Calculations on (CH3)2NNH2(ads) → N(CH3)2(ads) + NH2(ads) on Ru(0001) with RPBE//rev-vdW-DF2 (remark: not checked against measurements) yield a reaction energy (each species adsorbed separately) of -1.33 eV.
With optB88-vdW//r2SCAN+rVV10, we obtain for the reaction MoCl5 → MoCl5* (between the inhibitors) at a full inhibitor layer of butylamine (bound by BuNH2 → C4H10N* + ½ H2; 5.9 per nm²), less one molecule per cell, on clean molybdenum (110) surface (slab cell with a surface area of 1.54 nm²) (remark: not checked against measurements) a reaction energy (from the separated reactants to the adsorbed products) of -4.70 eV.